Simulation summary

Calculations on C20H18O2N4 (space group P-1) with G0W0@r2SCAN yield a calculated direct–fundamental quasiparticle gap difference (G₀W₀, electron–hole interaction neglected) of 0.00 eV. With G0W0@r2SCAN, we obtain for ordered Hf0.5Zr0.5O2 (space group P-4m2) a calculated direct–fundamental quasiparticle gap difference (G₀W₀, electron–hole interaction neglected) of 0.08 eV. With G0W0@r2SCAN, we obtain for F12MgSi2Sr (space group P-3) a calculated direct–fundamental quasiparticle gap difference (G₀W₀, electron–hole interaction neglected) of 0.03 eV. With G0W0@r2SCAN, we obtain for BFMgO2 (space group Cmc2_1) a calculated direct–fundamental quasiparticle gap difference (G₀W₀, electron–hole interaction neglected) of 0.01 eV. Calculations on BBe2F2O3Rb (space group R32) with G0W0@r2SCAN yield a calculated direct–fundamental quasiparticle gap difference (G₀W₀, electron–hole interaction neglected) of 0.02 eV. Calculations on CaO3Sn (space group R-3) with G0W0@r2SCAN yield a calculated direct–fundamental quasiparticle gap difference (G₀W₀, electron–hole interaction neglected) of 0.29 eV. With G0W0@r2SCAN, we obtain for AlFNaO4V (space group C2/c) a calculated direct–fundamental quasiparticle gap difference (G₀W₀, electron–hole interaction neglected) of 0.15 eV. Calculations on Si(BF4)2F2 (space group I-4m2) with G0W0@r2SCAN yield a calculated direct–fundamental quasiparticle gap difference (G₀W₀, electron–hole interaction neglected) of 0.00 eV. Calculations on GeSc2Se4 (space group Fd-3m) with G0W0@r2SCAN yield a calculated direct–fundamental quasiparticle gap difference (G₀W₀, electron–hole interaction neglected) of 0.04 eV.